- Mn at the Σ5 (310)[001] symmetric tilt grain boundary in fcc Cu, substitutional (Cu replaced), solute loading 1.24 atoms per nm²: PBEsol + Landauer transport (remark: the same calculation in r2SCAN missed its lab check on pure metals' clean boundaries; the functionals differ widely on the added resistance; what a magnetic solute adds depends strongly on the functional; may not be converged) specific resistance of one spin channel alone (spin up) 0.304 fΩ m², specific resistance of one spin channel alone (spin down) 0.421 fΩ m²
- the fcc Ir(111) / L10 TiAl(101) junction, listed from the bottom up, matched at 4:2 surface cells, strained by up to 2.5%, close-packed rows parallel: PBEsol + Landauer transport (remark: the same calculation in r2SCAN missed its lab check on sharp joins of pure metals; an idealized interface; its magnetic state is unsure) specific resistance of one spin channel alone (spin up) 2.25 fΩ m², specific resistance of one spin channel alone (spin down) 2.25 fΩ m²